Calculated properties

diarsenic triselenide (C2/m) by GLLB-SC -> harmonic mean of the directional hole effective masses 0.283 m0
Cs$_{2}$BrCl (Fm$\bar{3}$m) by PBE+D3(BJ) (remark: doubtful) -> harmonic mean of the directional hole effective masses 1.302 m0
K$_{2}$NaSbS$_{4}$ (I$\bar{4}$2m) by PBE+D4 -> harmonic mean of the directional hole effective masses 1.354 m0
MnTiI6 (R3) by DFT-PBE -> harmonic mean of the directional hole effective masses 0.963 m0, largest local spin magnetic moment μ$_{spin}$ 4.688 μ_B
CaBiS$_{2}$F (P4/nmm), nanosheet, 1 layer by PBE+D3(BJ) -> harmonic mean of the directional hole effective masses 0.093 m0
β-H$_{2}$CdO$_{2}$, nanosheet, 1 layer by r2SCAN+D3(BJ) (remark: doubtful) -> harmonic mean of the directional hole effective masses 1.296 m0
Be$_{2}$LaYO$_{5}$ (Cc) by revTPSS -> harmonic mean of the directional hole effective masses 1.504 m0
Ag$_{2}$MgC$_{2}$O$_{6}$ (P$\bar{1}$) by DFT-PBE (remark: doubtful) -> harmonic mean of the directional hole effective masses 8.176 m0
As$_{4}$S$_{3}$Se$_{3}$ (Cm) by DFT (LDA) -> harmonic mean of the directional hole effective masses 0.349 m0
Al$_{2}$GaB$_{3}$N$_{3}$P$_{3}$ (P31m) by DFT-r2SCAN -> harmonic mean of the directional hole effective masses 0.385 m0
MgZnBr$_{3}$Cl (P$\bar{1}$) by PBE+D3(BJ) (remark: doubtful) -> harmonic mean of the directional hole effective masses 1.242 m0
HfZr$_{3}$O$_{8}$ (I$\bar{4}$2m) by optB88-vdW (remark: doubtful) -> harmonic mean of the directional hole effective masses 1.538 m0